TiZrSSe3 [Pm, #6]
functional: rev-vdW-DF2
electronic DOS in a window of about ±0.2 eV centered on the Fermi energy: 0.178 states/eV per atom

Mg2RhAl3 [R-3m], at 20 GPa
functional: MVS
electronic DOS in a window of about ±0.2 eV centered on the Fermi energy: 0.267 states/eV per atom

MoW3S7Se, ultrathin sheet
functional: DFT (PBEsol)
remark: doubtful
conduction band minimum below the vacuum level: 3.79 eV

MoTiNbS6 [P3m1, #156]
functional: r2SCAN+rVV10
average volume per atom: 18.9 Å³ per atom

Cd2AgMgTe4 [Ama2, #40]
functional: SOGGA
electronic DOS in a window of about ±0.4 eV centered on the Fermi energy: 0.437 states/eV per atom

Na2Sb2SeS3 [Pm, #6]
functional: GW (G0W0 from r2SCAN)
computed bandgap energy: 1.74 eV

TaW2 [Fd-3m]
functional: hybrid DFT (HSE06)
average volume per atom: 17.2 Å³ per atom

MgGeBi2 [P4/mmm]
functional: DFT (PBEsol)
heat of formation: 0.06 eV per atom

Cr2TaC2 [R-3m, #166]
functional: DFT (PBEsol)
heat of formation: -0.22 eV per atom

MoAsP [Pca21, #29], +1% biaxial strain in the (001) plane
functional: DFT (PBEsol)
computed bandgap energy: 0.00 eV

KRuAlH6 [P312]
functional: DFT (PBEsol)
incompressibility: 47 GPa

Si2CN4 [Aea2, #41], +0.5% uniaxial strain along [010]
functional: SevenNet-l3i5 (machine-learned potential)
total energy per atom referenced to zero strain: 0.378 meV/atom
uniaxial normal stress (compression negative): 1.809 GPa

NiCu2SrF8 [P2/m, #10]
functional: DFT (r2SCAN)
remark: not the ground state
magnetization M: 0.33 μ_B/atom

4H-GaSe, +1.2% uniaxial strain along [1-100]
functional: HSE06+D3
mean transverse normal strain: -0.159 %

Ti4TaAl5 [P4/mmm], -1.6% biaxial strain in the (001) plane
functional: DFT (PBEsol)
average volume per atom: 15.6 Å³ per atom

Sn8PdAgNi4 [C2/m, #12], -3% biaxial strain in the (001) plane, other dimensions held
functional: MACE-MPA-0 (machine-learned potential)
total energy per atom referenced to zero strain: 23.21 meV/atom
direction-averaged in-plane stress σip (positive for tension): -6.655 GPa